Calculated properties

With DFT-r2SCAN, we obtain for an O atom (bonded to 1 In and 2 Ga; 3.03 Å from the defect) at an O vacancy (charge 0; the missing O was bonded to 2 In and 2 Zn; nearest metals In at 1.6 Å, In at 1.9 Å, Zn at 2.4 Å, Zn at 3.1 Å and Ga at 3.6 Å) in amorphous InGaZnO4 of low density (5.53 g/cm³) (remark: such values missed their lab check; a learned potential made the glass) a quadrupole coupling C_Q of ¹⁷O of 5.99 MHz and a field-gradient asymmetry η of 0.32.